Simulation summary

DFT (r2SCAN) predicts that volume diffusion of platinum in ruthenium (remark: this method missed its lab check) has a Q (formation + migration) of 5.03 eV.